Simulation summary

## adjacent substitutional niobium (on the molybdenum site) and carbon (on the sulfur site) in free-standing monolayer 2H-MoS<sub>2</sub>
r²SCAN+rVV10 results
remark: not checked against measurements
formation energy when neutral (from bcc Nb, graphite, bcc Mo and α-S): 3.49 eV

## nickel atom replacing tungsten next to a missing selenium atom in a free-standing 2H-WSe<sub>2</sub> monolayer
rev-vdW-DF2 results
remark: a lower bound, as the guest's own compounds aren't counted; not checked against measurements
defect formation energy in the neutral charge state, W-rich limit, bulk fcc Ni as the Ni reservoir: 3.80 eV
defect formation energy in the neutral charge state, Se-rich limit, bulk fcc Ni as the Ni reservoir: 3.06 eV

## bismuth atom replacing molybdenum in a free-standing 2H-MoTe<sub>2</sub> monolayer
r²SCAN+rVV10 results
remark: not checked against measurements
formation energy when neutral (from solid Bi and bcc Mo): 3.68 eV

## P substituting for S in an isolated 2H-WS<sub>2</sub> monolayer biaxially compressed by 2%
rev-vdW-DF2 results
remark: depends on the cell's size; a carrier spreads over the cell; a lower bound, as the guest's own compounds aren't counted; not checked against measurements
formation energy of the defect in its neutral state, W-rich, with P from black P: 0.84 eV
formation energy of the defect in its neutral state, S-rich, with P from black P: 2.06 eV